Relaxed structures from a DFT study of Mo(N(CH3)2)4 adsorbed on Mo(321) precovered with 5.4 Al per nm²

They can include metastable forms and reference structures, such as a clean host or a free molecule. Learned potentials proposed many of the starting structures, and made any amorphous part.

A slab (Al9C8H24Mo100N4), relaxed in rev-vdW-DF2 with the first 45 atoms held:
145
Lattice="13.6343 0 0 -5.9991 12.2436 0 0 0 27.5" pbc="T T F"
Mo 0 0 6
Mo 2.363 1.36 6
Mo 4.727 2.721 6
Mo 7.09 4.081 6
Mo 9.453 5.442 6
Mo -1.818 6.802 6
Mo 0.545 8.162 6
Mo 2.909 9.523 6
Mo 5.272 10.883 6
Mo 9.271 0.291 6.841
Mo 11.635 1.652 6.841
Mo 0.364 3.012 6.841
Mo 2.727 4.373 6.841
Mo 5.09 5.733 6.841
Mo 7.453 7.093 6.841
Mo -3.818 8.454 6.841
Mo -1.454 9.814 6.841
Mo 0.909 11.175 6.841
Mo 4.908 0.583 7.683
Mo 7.272 1.943 7.683
Mo 9.635 3.304 7.683
Mo -1.636 4.664 7.683
Mo 0.727 6.025 7.683
Mo 3.09 7.385 7.683
Mo 5.454 8.745 7.683
Mo 7.817 10.106 7.683
Mo -3.454 11.466 7.683
Mo 0.545 0.875 8.525
Mo 2.909 2.235 8.525
Mo 5.272 3.595 8.525
Mo 7.635 4.956 8.525
Mo 9.998 6.316 8.525
Mo -1.272 7.677 8.525
Mo 1.091 9.037 8.525
Mo 3.454 10.397 8.525
Mo 5.817 11.758 8.525
Mo 9.817 1.166 9.366
Mo 12.18 2.526 9.366
Mo 0.909 3.887 9.366
Mo 3.272 5.247 9.366
Mo 5.636 6.608 9.366
Mo 7.999 7.968 9.366
Mo -3.272 9.328 9.366
Mo -0.909 10.689 9.366
Mo 1.454 12.049 9.366
Mo 3.085 0.094 10.205
Mo 5.446 1.453 10.198
Mo 7.807 2.814 10.191
Mo 10.169 4.181 10.191
Mo -1.098 5.549 10.19
Mo 1.268 6.907 10.188
Mo 3.632 8.268 10.201
Mo 5.992 9.623 10.206
Mo -5.277 10.976 10.205
Mo 12.377 0.432 11.055
Mo 1.115 1.793 11.05
Mo 3.476 3.159 11.059
Mo 5.833 4.511 11.065
Mo 8.192 5.875 11.065
Mo -3.087 7.243 11.062
Mo -0.722 8.607 11.061
Mo 1.651 9.96 11.07
Mo 4.014 11.314 11.084
Mo 8.038 0.694 11.908
Mo 10.398 2.067 11.894
Mo -0.868 3.435 11.884
Mo 1.501 4.791 11.897
Mo 3.863 6.151 11.905
Mo 6.212 7.5 11.883
Mo 8.542 8.849 11.936
Mo -2.729 10.217 11.947
Mo -0.322 11.582 11.918
Mo 10.699 5.022 12.648
Mo 1.786 7.755 12.645
Mo 3.602 0.949 12.686
Mo 5.969 2.308 12.677
Mo 8.335 3.661 12.658
Mo -0.583 6.397 12.659
Mo 4.191 9.118 12.727
Mo 6.543 10.489 12.696
Mo -4.766 11.828 12.675
Mo 12.953 1.35 13.538
Mo 1.689 2.706 13.571
Mo 4.04 4.02 13.593
Mo 6.403 5.389 13.585
Mo 8.75 6.725 13.588
Mo -2.537 8.08 13.591
Mo -0.171 9.438 13.595
Mo 2.219 10.8 13.638
Mo 4.557 12.147 13.591
Mo 6.191 0.252 14.303
Mo 8.55 1.6 14.287
Mo 10.924 2.967 14.282
Mo -0.356 4.352 14.287
Mo 1.981 5.719 14.279
Mo 4.353 7.063 14.269
Mo -2.188 11.139 14.301
Mo 6.725 8.492 14.524
Mo -4.562 9.758 14.576
Al 1.682 0.506 15.081
Al -2.566 5.756 15.138
Al 2.034 8.515 15.131
Al 6.944 11.462 15.119
Al 4.015 1.769 15.182
Al 6.352 3.097 15.175
Al 8.719 4.419 15.153
Al -0.262 7.154 15.18
Al 4.44 9.798 15.378
H 10.601 0.028 16.551
H 9.236 7.225 16.646
H 6.584 6.02 16.745
H 4.586 7.152 16.747
N -4.342 9.353 16.724
H 11.829 1.279 16.794
Mo 6.941 9.297 16.834
H -2.777 7.933 16.897
C -3.85 8.026 17.148
H -2.404 10.112 17.14
N 6.568 11.534 17.068
C 11.475 0.296 17.165
H -3.685 11.332 17.25
N 4.689 9.229 17.283
C 4.231 7.846 17.529
C -3.454 10.284 17.455
H 3.127 7.792 17.569
H 0.459 0.593 17.839
C 6.95 6.246 17.755
H 7.937 5.747 17.875
N 7.074 7.669 17.938
C 7.532 11.92 18.113
H 11.163 0.437 18.214
H 9.69 7.906 18.244
H -5.379 11.124 18.308
C 4.168 9.984 18.438
H 4.403 11.043 18.384
H 6.269 5.793 18.504
H 4.62 7.481 18.496
H 3.067 9.884 18.489
H -3.497 10.102 18.55
H 6.996 12.125 19.056
C 7.281 8.018 19.338
H 4.579 9.583 19.383
H 7.387 9.11 19.472
H 8.197 7.543 19.741
H 6.431 7.682 19.965

A slab (Al9C8H24Mo100N4), relaxed in rev-vdW-DF2 with the first 45 atoms held:
145
Lattice="13.6343 0 0 -5.9991 12.2436 0 0 0 27.5" pbc="T T F"
Mo 0 0 6
Mo 2.363 1.36 6
Mo 4.727 2.721 6
Mo 7.09 4.081 6
Mo 9.453 5.442 6
Mo -1.818 6.802 6
Mo 0.545 8.162 6
Mo 2.909 9.523 6
Mo 5.272 10.883 6
Mo 9.271 0.291 6.841
Mo 11.635 1.652 6.841
Mo 0.364 3.012 6.841
Mo 2.727 4.373 6.841
Mo 5.09 5.733 6.841
Mo 7.453 7.093 6.841
Mo -3.818 8.454 6.841
Mo -1.454 9.814 6.841
Mo 0.909 11.175 6.841
Mo 4.908 0.583 7.683
Mo 7.272 1.943 7.683
Mo 9.635 3.304 7.683
Mo -1.636 4.664 7.683
Mo 0.727 6.025 7.683
Mo 3.09 7.385 7.683
Mo 5.454 8.745 7.683
Mo 7.817 10.106 7.683
Mo -3.454 11.466 7.683
Mo 0.545 0.875 8.525
Mo 2.909 2.235 8.525
Mo 5.272 3.595 8.525
Mo 7.635 4.956 8.525
Mo 9.998 6.316 8.525
Mo -1.272 7.677 8.525
Mo 1.091 9.037 8.525
Mo 3.454 10.397 8.525
Mo 5.817 11.758 8.525
Mo 9.817 1.166 9.366
Mo 12.18 2.526 9.366
Mo 0.909 3.887 9.366
Mo 3.272 5.247 9.366
Mo 5.636 6.608 9.366
Mo 7.999 7.968 9.366
Mo -3.272 9.328 9.366
Mo -0.909 10.689 9.366
Mo 1.454 12.049 9.366
Mo 3.089 0.104 10.208
Mo 5.447 1.457 10.206
Mo 7.81 2.812 10.207
Mo 10.169 4.172 10.207
Mo -1.102 5.533 10.196
Mo 1.262 6.897 10.19
Mo 3.627 8.264 10.187
Mo 5.994 9.633 10.19
Mo -5.277 10.991 10.191
Mo 12.371 0.447 11.069
Mo 1.107 1.796 11.073
Mo 3.469 3.151 11.068
Mo 5.833 4.514 11.052
Mo 8.202 5.874 11.052
Mo -3.07 7.237 11.058
Mo -0.71 8.591 11.059
Mo 1.649 9.959 11.058
Mo 4.006 11.326 11.066
Mo 7.999 0.682 11.941
Mo -0.87 3.418 11.917
Mo 1.491 4.78 11.905
Mo 3.851 6.154 11.885
Mo 6.22 7.52 11.885
Mo 8.589 8.875 11.896
Mo -2.689 10.228 11.887
Mo -0.342 11.579 11.907
Mo 10.356 2.052 11.956
Mo 4.157 9.111 12.645
Mo 3.646 0.968 12.74
Mo 5.99 2.311 12.688
Mo 8.307 3.658 12.69
Mo 10.685 5.026 12.685
Mo -0.574 6.378 12.669
Mo 1.798 7.743 12.66
Mo 6.515 10.478 12.66
Mo -4.737 11.836 12.664
Mo 6.398 5.444 13.543
Mo -0.143 9.428 13.541
Mo 12.927 1.282 13.602
Mo 1.67 2.657 13.615
Mo 4.02 4.028 13.571
Mo 8.77 6.783 13.572
Mo -2.513 8.094 13.58
Mo 2.217 10.802 13.59
Mo 4.561 12.169 13.593
Mo 10.893 2.993 14.309
Mo -0.357 4.332 14.3
Mo 2.01 5.693 14.297
Mo 4.368 7.054 14.282
Mo 6.742 8.442 14.289
Mo -4.554 9.793 14.294
Mo -2.211 11.137 14.315
Mo 6.222 0.215 14.484
Mo 8.476 1.638 14.599
Al 1.559 0.398 15.144
Al 6.332 3.316 15.094
Al 8.741 4.587 15.09
Al 4.531 9.835 15.137
Al -2.547 5.851 15.182
Al -0.198 7.166 15.17
Al 2.157 8.511 15.163
Al 6.857 11.249 15.171
Al 4.05 1.798 15.309
H -1.187 10.114 15.913
H -2.192 11.604 16.437
H 3.053 11.476 16.648
C -1.295 10.974 16.658
H 10.56 0.152 16.846
N 8.81 1.341 16.758
N -0.072 11.748 16.782
Mo 6.551 1.56 16.876
H 4.298 4.117 16.851
C 9.497 0.099 17.145
H 10.617 2.414 17.127
N 4.24 2.008 17.238
H 6.595 5.011 17.33
H 1.219 10.098 17.257
H 9.128 3.374 17.356
C 9.567 2.382 17.487
C 3.881 3.405 17.577
H 2.782 3.531 17.574
H -1.563 10.432 17.587
C 0.773 10.997 17.729
N 6.805 3.072 18.12
H 1.588 11.61 18.119
H 2.494 1.183 18.17
H 3.473 12.198 18.246
H 3.949 0.154 18.275
C 3.597 1.187 18.28
C 6.852 4.506 18.274
H 9.604 2.147 18.57
H 4.252 3.666 18.583
H 7.867 4.845 18.57
H 0.163 10.658 18.588
H 6.155 4.857 19.06
H 6.759 1.268 19.239
H 3.821 1.608 19.277
C 6.86 2.369 19.39
H 7.821 2.52 19.919
H 6.037 2.672 20.067

A slab (Al9C8H24Mo100N4), relaxed in rev-vdW-DF2 with the first 45 atoms held:
145
Lattice="13.6343 0 0 -5.9991 12.2436 0 0 0 27.5" pbc="T T F"
Mo 0 0 6
Mo 2.363 1.36 6
Mo 4.727 2.721 6
Mo 7.09 4.081 6
Mo 9.453 5.442 6
Mo -1.818 6.802 6
Mo 0.545 8.162 6
Mo 2.909 9.523 6
Mo 5.272 10.883 6
Mo 9.271 0.291 6.841
Mo 11.635 1.652 6.841
Mo 0.364 3.012 6.841
Mo 2.727 4.373 6.841
Mo 5.09 5.733 6.841
Mo 7.453 7.093 6.841
Mo -3.818 8.454 6.841
Mo -1.454 9.814 6.841
Mo 0.909 11.175 6.841
Mo 4.908 0.583 7.683
Mo 7.272 1.943 7.683
Mo 9.635 3.304 7.683
Mo -1.636 4.664 7.683
Mo 0.727 6.025 7.683
Mo 3.09 7.385 7.683
Mo 5.454 8.745 7.683
Mo 7.817 10.106 7.683
Mo -3.454 11.466 7.683
Mo 0.545 0.875 8.525
Mo 2.909 2.235 8.525
Mo 5.272 3.595 8.525
Mo 7.635 4.956 8.525
Mo 9.998 6.316 8.525
Mo -1.272 7.677 8.525
Mo 1.091 9.037 8.525
Mo 3.454 10.397 8.525
Mo 5.817 11.758 8.525
Mo 9.817 1.166 9.366
Mo 12.18 2.526 9.366
Mo 0.909 3.887 9.366
Mo 3.272 5.247 9.366
Mo 5.636 6.608 9.366
Mo 7.999 7.968 9.366
Mo -3.272 9.328 9.366
Mo -0.909 10.689 9.366
Mo 1.454 12.049 9.366
Mo 3.086 0.11 10.19
Mo 5.448 1.468 10.191
Mo 7.815 2.825 10.208
Mo 10.174 4.178 10.206
Mo -1.098 5.532 10.206
Mo 1.262 6.893 10.207
Mo 3.625 8.254 10.195
Mo 5.988 9.617 10.19
Mo -5.281 10.985 10.188
Mo 12.374 0.437 11.058
Mo 1.098 1.804 11.067
Mo 3.464 3.168 11.069
Mo 5.834 4.517 11.073
Mo 8.196 5.872 11.067
Mo -3.075 7.235 11.052
Mo -0.705 8.595 11.052
Mo 1.657 9.958 11.058
Mo 4.016 11.311 11.058
Mo 8.037 0.705 11.886
Mo 10.384 2.056 11.907
Mo -0.909 3.403 11.941
Mo 3.857 6.139 11.917
Mo 6.218 7.501 11.905
Mo 8.578 8.875 11.885
Mo -2.688 10.24 11.885
Mo -0.319 11.596 11.896
Mo 1.449 4.773 11.956
Mo -4.75 11.832 12.646
Mo 3.606 0.955 12.66
Mo 5.989 2.314 12.664
Mo 8.372 3.689 12.739
Mo 10.717 5.031 12.687
Mo -0.601 6.378 12.69
Mo 1.777 7.747 12.685
Mo 4.152 9.099 12.669
Mo 6.524 10.464 12.66
Mo -2.509 8.165 13.543
Mo 4.583 12.149 13.54
Mo 12.942 1.28 13.59
Mo 1.652 2.648 13.593
Mo 4.019 4.003 13.602
Mo 6.397 5.378 13.615
Mo 8.747 6.748 13.571
Mo -0.138 9.504 13.572
Mo 2.214 10.815 13.58
Mo 6.172 0.27 14.294
Mo 8.515 1.615 14.315
Mo 1.986 5.714 14.309
Mo 4.37 7.053 14.3
Mo 6.736 8.413 14.297
Mo -4.539 9.775 14.282
Mo -2.166 11.163 14.289
Mo 10.948 2.938 14.483
Mo -0.429 4.36 14.596
Al 1.623 0.312 15.137
Al 6.288 3.118 15.145
Al -2.577 6.035 15.091
Al -0.166 7.307 15.09
Al 3.949 1.726 15.17
Al 2.18 8.572 15.182
Al 4.528 9.887 15.169
Al 6.884 11.233 15.164
Al 8.772 4.517 15.312
H 9.552 0.592 15.897
H 8.536 2.07 16.437
H 0.124 1.95 16.647
C 9.438 1.444 16.651
N 10.654 2.226 16.788
H 1.642 2.858 16.843
N -0.1 4.06 16.756
Mo 11.277 4.283 16.875
H 9.013 6.837 16.855
C 0.578 2.813 17.142
H 1.713 5.123 17.124
N 8.967 4.728 17.241
H 11.969 0.598 17.275
H -2.332 7.731 17.3
H 0.23 6.09 17.358
C 0.663 5.096 17.486
H 9.173 0.888 17.572
C 8.602 6.122 17.582
H 7.502 6.243 17.583
C 11.496 1.484 17.745
N -2.102 5.803 18.111
H 12.292 2.112 18.153
H 0.552 2.67 18.244
H 7.229 3.903 18.185
C -2.061 7.24 18.247
H 8.681 2.868 18.268
C 8.332 3.901 18.284
H -1.044 7.589 18.527
H 10.881 1.128 18.593
H 0.701 4.858 18.569
H 8.976 6.384 18.587
H -2.75 7.597 19.037
H 11.499 4.015 19.257
H 8.569 4.315 19.282
C -2.036 5.118 19.391
H -1.072 5.279 19.912
H 10.779 5.429 20.068

A slab (Al9C8H24Mo100N4), relaxed in rev-vdW-DF2 with the first 45 atoms held:
145
Lattice="13.6343 0 0 -5.9991 12.2436 0 0 0 27.5" pbc="T T F"
Mo 0 0 6
Mo 2.363 1.36 6
Mo 4.727 2.721 6
Mo 7.09 4.081 6
Mo 9.453 5.442 6
Mo -1.818 6.802 6
Mo 0.545 8.162 6
Mo 2.909 9.523 6
Mo 5.272 10.883 6
Mo 9.271 0.291 6.841
Mo 11.635 1.652 6.841
Mo 0.364 3.012 6.841
Mo 2.727 4.373 6.841
Mo 5.09 5.733 6.841
Mo 7.453 7.093 6.841
Mo -3.818 8.454 6.841
Mo -1.454 9.814 6.841
Mo 0.909 11.175 6.841
Mo 4.908 0.583 7.683
Mo 7.272 1.943 7.683
Mo 9.635 3.304 7.683
Mo -1.636 4.664 7.683
Mo 0.727 6.025 7.683
Mo 3.09 7.385 7.683
Mo 5.454 8.745 7.683
Mo 7.817 10.106 7.683
Mo -3.454 11.466 7.683
Mo 0.545 0.875 8.525
Mo 2.909 2.235 8.525
Mo 5.272 3.595 8.525
Mo 7.635 4.956 8.525
Mo 9.998 6.316 8.525
Mo -1.272 7.677 8.525
Mo 1.091 9.037 8.525
Mo 3.454 10.397 8.525
Mo 5.817 11.758 8.525
Mo 9.817 1.166 9.366
Mo 12.18 2.526 9.366
Mo 0.909 3.887 9.366
Mo 3.272 5.247 9.366
Mo 5.636 6.608 9.366
Mo 7.999 7.968 9.366
Mo -3.272 9.328 9.366
Mo -0.909 10.689 9.366
Mo 1.454 12.049 9.366
Mo 3.079 0.092 10.205
Mo 5.442 1.452 10.193
Mo 7.805 2.814 10.186
Mo 10.173 4.185 10.186
Mo -1.096 5.553 10.192
Mo 1.267 6.91 10.193
Mo 3.632 8.265 10.209
Mo 5.991 9.617 10.21
Mo -5.279 10.974 10.208
Mo 12.38 0.429 11.049
Mo 1.111 1.794 11.052
Mo 3.473 3.161 11.059
Mo 5.832 4.51 11.058
Mo 8.193 5.875 11.056
Mo -3.085 7.249 11.065
Mo -0.72 8.611 11.069
Mo 1.657 9.956 11.076
Mo 4.016 11.312 11.067
Mo 8.034 0.695 11.899
Mo 10.399 2.074 11.882
Mo -0.866 3.442 11.884
Mo 1.501 4.798 11.899
Mo 3.858 6.151 11.906
Mo 6.202 7.495 11.903
Mo 8.531 8.841 11.947
Mo -0.33 11.581 11.914
Mo -2.737 10.217 11.955
Mo 8.342 3.656 12.644
Mo 10.701 5.032 12.648
Mo 3.595 0.949 12.681
Mo 5.968 2.297 12.664
Mo -0.582 6.404 12.665
Mo 1.8 7.759 12.665
Mo 6.543 10.482 12.692
Mo -4.775 11.821 12.691
Mo 4.212 9.118 12.756
Mo 12.944 1.366 13.543
Mo 6.401 5.347 13.543
Mo 1.684 2.707 13.572
Mo 4.037 4.015 13.589
Mo 8.758 6.708 13.576
Mo -2.538 8.093 13.604
Mo -0.168 9.449 13.602
Mo 2.211 10.822 13.605
Mo 4.565 12.196 13.551
Mo 6.182 0.249 14.297
Mo 8.555 1.6 14.287
Mo 10.927 2.976 14.28
Mo -0.352 4.363 14.288
Mo 1.978 5.719 14.295
Mo 4.327 7.043 14.313
Mo -2.203 11.167 14.31
Mo 6.759 8.373 14.563
Mo -4.589 9.824 14.608
Al 1.636 0.523 15.097
Al 8.732 4.388 15.126
Al -2.563 5.768 15.146
Al 2.101 8.568 15.141
Al 6.899 11.485 15.092
Al 3.995 1.766 15.184
Al 6.348 3.08 15.161
Al -0.245 7.18 15.181
Al 4.576 10.022 15.298
H 5.057 6.001 16.331
H 8.427 6.779 16.624
H 4.33 7.635 16.643
N 6.463 7.562 16.6
H -3.647 7.676 16.693
H 11.188 0.224 16.796
N -4.415 9.656 16.83
C 5.167 6.963 16.902
Mo 7.042 9.592 16.916
H 7.155 5.596 16.96
C 7.476 6.64 17.137
N 4.736 10.406 17.201
C -3.575 8.554 17.338
H -2.514 8.864 17.336
H 3.518 12.162 17.307
H -2.989 11.142 17.389
H -4.676 11.678 17.499
C 4.57 11.854 17.466
C -4.012 10.814 17.655
H 5.041 6.681 17.966
H 2.822 9.998 18.053
H 7.629 6.77 18.221
H 3.983 8.65 18.181
C 3.888 9.738 18.207
H -3.868 8.288 18.373
H 4.835 12.093 18.511
H -4.023 10.541 18.726
H 7.112 11.435 18.67
N 6.946 9.337 18.92
H 4.16 10.073 19.223
H 6.403 7.384 19.516
C 7.005 10.675 19.472
C 6.602 8.373 19.939
H 6.081 10.931 20.029
H 7.863 10.812 20.16
H 5.695 8.688 20.495
H 7.414 8.267 20.688
